Simulation summary

Formula	Case	Theory	Remark	Result
interstitial O₂ molecule in amorphous In-Ga-Zn oxide (In:Ga:Zn = 4:2:3)	at a site beside a void where it rests at charge 0 as a triplet O2 molecule, with O bonded to Zn at 2.32 Å, Zn at 2.37 Å, and O bonded to Zn at 2.23 Å, Fermi level at the conduction band minimum, against O2 gas	DD-PBE0	a learned potential made the glass; not checked against measurements, and a related check on crystals missed; without dispersion; one site in one model	formation energy in charge state -2 -0.27 eV
CCF2 adsorbed on Rh(100)	-	optB88-vdW//rev-vdW-DF2	the same calculation in rev-vdW-DF2 missed its lab check	ΔEf (vs. CH₄(g), HF(g), H₂(g)) 2.92 eV
Ir(cyclo[CCHCHCHCH]) on the Ir(100) surface	-	RPBE//rev-vdW-DF2	the same calculation in rev-vdW-DF2 missed its lab check; an adsorbate's ring lies on the surface, and has nearly left its metal	formation energy w.r.t. Ir(s) + CH₄(g) + H₂(g) 6.49 eV
missing Si atom close to the SiO₂/Si(111) heterointerface	in Si, d = 1.9 Å from interface 1, site CN = 4 (Si), EF − EV(Si) = 0, referenced to Si	HSE06	one site in one model; a nearby site is lower; a lower state of another sort isn't counted; not checked against measurements	defect formation energy in charge state 0 3.32 eV; defect formation energy in charge state -1 4.38 eV
SiH3SiHSiH3 adsorbed on Co/Si-terminated CoSi(100) precovered with 3.4 CH2CHCH2 per nm²	1.17 nm² cell	RPBE//rev-vdW-DF2	the same calculation in rev-vdW-DF2 missed its lab check on clean surfaces; the layer rearranges into a higher form than its reference, and a lower one may exist	ΔEf [SiH₄(g)/H₂(g) reference] 0.79 eV; E_ads − E_ads(clean surface), positive if weaker 2.95 eV
Mo(CH3C(CH2)(CH3)N)((CH3)3CN)(N(CH3)2)2 adsorbed on Si-terminated Mo5Si3(110)	-	optB88-vdW//rev-vdW-DF2	the same calculation in rev-vdW-DF2 missed its lab check	formation energy referenced to solid Mo and gas-phase CH₄, NH₃ and H₂ 8.03 eV
adsorbed CH₃CH₂CH₂CH₂ on the Al/Cu-terminated (001) facet of the η2 phase of CuAl (lattice parameters a > c > b)	-	r2SCAN+rVV10//rev-vdW-DF2	the same calculation in rev-vdW-DF2 missed its lab check	ΔEf [CH₄(g)/H₂(g) reference] 2.05 eV
NH₂NH* on dmpd-precovered Ru(101̄5) (1.2 dmpd/nm²)	1.69 nm² cell, dmpd: 2,4-dimethylpentadienyl	r2SCAN+rVV10//rev-vdW-DF2	the same calculation in rev-vdW-DF2 missed its lab check on clean surfaces	ΔEf [NH₃(g)/H₂(g) reference] 0.26 eV
SiH₃ adsorbed on Si-terminated Mo₃Si(110) precovered with 6.7 I per nm²	1.35 nm² surface supercell	optB88-vdW//rev-vdW-DF2	the same calculation in rev-vdW-DF2 missed its lab check on clean surfaces	ΔEf [SiH₄(g)/H₂(g) reference] 0.23 eV; E_ads − E_ads(clean surface), positive if weaker 1.22 eV
CH₃CH₂CH₂* on Al/Ru-terminated RuAl(110)	-	RPBE//rev-vdW-DF2	the same calculation in rev-vdW-DF2 missed its lab check	ΔEf [CH₄(g)/H₂(g) reference] 2.45 eV
SiH₃ on acac-precovered Mo(110) (1.7 acac/nm²)	1.75 nm² cell, acac: acetylacetonate	RPBE//rev-vdW-DF2	the same calculation in rev-vdW-DF2 missed its lab check on clean surfaces; an adsorbed state may be short-lived; the search may have missed a lower arrangement of the layer	ΔEf [SiH₄(g)/H₂(g) reference] -1.52 eV
As vacancy in the interfacial region of pseudomorphic In₀.₅Ga₀.₅P on GaAs(001)	7.7 Å into the GaAs from interface 1, at a site bonded to 4 Ga, Fermi level at the VBM of GaAs, against grey As	r²SCAN	one site in one model; not checked against measurements	defect formation energy in charge state +3 3.83 eV; defect formation energy in charge state +2 3.66 eV; defect formation energy in charge state +1 3.25 eV; defect formation energy in charge state 0 3.73 eV; defect formation energy in charge state -1 4.16 eV
Mo(N(CH3)2)3 adsorbed on Mo/Si-terminated tetragonal MoSi2(110)	-	rev-vdW-DF2	this method missed its lab check	formation energy referenced to solid Mo and gas-phase CH₄, NH₃ and H₂ 3.41 eV
[CH3][N]1[Si]2[N]([CH3])[C]12[CH3] adsorbed on Ni(111)	-	rev-vdW-DF2	this method missed its lab check	formation energy relative to CH₄(g), NH₃(g), SiH₄(g) and H₂(g) 1.99 eV
an O vacancy in amorphous In-W oxide (In:W = 14:1)	mean over 10 sites with 4 In around the O site, Fermi level at the conduction band minimum, against ½O2	HSE06	a learned potential made the glass; not checked against measurements; single trapped electrons weren't searched, and may be lower in hybrids	formation energy in charge state +2 2.02 eV
Mg on Hf's site near the interface of amorphous HfO2 on amorphous SiO2	0.2 Å into the amorphous SiO2 from interface 2, at a site bonded to 7 O, Fermi level at the VBM of amorphous HfO2, against hcp Mg and hcp Hf	HISS	one site in one model; a hybrid's energy for a metal is a doubtful reference; not checked against measurements	defect formation energy in charge state -1 8.86 eV
CH₃C(CH₃)NCCH₃ adsorbed on the (100) facet of NiAl with Al as the terminating layer	-	r2SCAN+rVV10//rev-vdW-DF2	the same calculation in rev-vdW-DF2 missed its lab check	ΔEf (vs. CH₄(g), NH₃(g), H₂(g)) 4.02 eV
interstitial H near the polar-face SiO₂/4H-SiC interfaces, model 3	2.3 Å into the 4H-SiC from interface 2, the C face, (000-1), of 4H-SiC against SiO2, bonded to 1 C at charge +1, bonded to 3 Si at charge -1, Fermi level at the VBM of 4H-SiC, against H2 molecules	HSE06	one site in one model; not checked against measurements	defect formation energy in charge state +1 0.08 eV; defect formation energy in charge state 0 2.82 eV
a Si vacancy near the interface of SiO2 on Si0.75Ge0.25(001) strained to Si	0.9 Å into the Si0.75Ge0.25 from interface 1, at a site bonded to 2 O + 2 Si, Fermi level at the VBM of Si0.75Ge0.25, against Si	HISS	one site in one model; includes a wider rearrangement of the stack; its rebonding leaves an atom further out short of a bond; not checked against measurements	defect formation energy in charge state -2 4.06 eV
interstitial Cl in non-crystalline In-Zn oxide of metal ratio In:Zn = 1:5	at a site where it rests at charge -1 as a chloride ion, with Cl bonded to Zn at 2.44 Å, Zn at 2.57 Å, Zn at 2.76 Å, In at 2.76 Å, Fermi level at the conduction band minimum, against ½Cl2	HISS	a learned potential made the glass; not checked against measurements; one site in one model	formation energy in charge state -1 -0.76 eV
Al(N(CH3)2)Br adsorbed on Al-terminated D023-ZrAl3(110)	-	rev-vdW-DF2	this method missed its lab check	formation energy w.r.t. Al(s) + HBr(g) + CH₄(g) + NH₃(g) + H₂(g) -1.45 eV
a Ga vacancy near the interface of SiO2 on the polar faces of Al0.25Ga0.75N	5.8 Å into the Al0.25Ga0.75N from interface 1, the metal face, (0001), of Al0.25Ga0.75N against SiO2, at a site bonded to 4 N, Fermi level at the VBM of Al0.25Ga0.75N, against α-Ga	HSE06	one site in one model; the defect moves or rebonds away from this site; not converged with the cell's size; an unsure charge correction; a hybrid's energy for a metal is a doubtful reference; not checked against measurements	defect formation energy in charge state +4 4.51 eV
iPr-amd adsorbed on Al-terminated Ni2Al3(10-11)	iPr-amd: N,N'-diisopropylacetamidinate	rev-vdW-DF2	this method missed its lab check	ΔEf (vs. CH₄(g), NH₃(g), H₂(g)) 4.22 eV
SiFN(CH₃)₂ on the Si/Ti-terminated C54 TiSi₂(131) surface (a < b < c setting)	-	rev-vdW-DF2	this method missed its lab check	ΔEf (references: CH₄(g), NH₃(g), SiH₄(g), HF(g), H₂(g)) -1.63 eV